First-principles data

| Formula | Symmetry | Case | Method | Result |
|---|---|---|---|---|
| BiTlF$_6$ | No. 148 | antimony dopant on a bismuth site (SbBi), substitution level 1/4 | r²SCAN | lattice parameter along the a axis 5.413 Å; unit cell dimension c 16.03 Å; doped-site bond distance d$_{avg}$, averaged over the 6 nearest neighbours 2.168 Å; per-atom volume change ΔV/V$_0$ -0.326 % |
| In2GaP2Sb | I-4m2 | (100) surface, 4.2 Å film | HSE | E$_{vac}$ − E$_{CBM}$ 3.7 eV |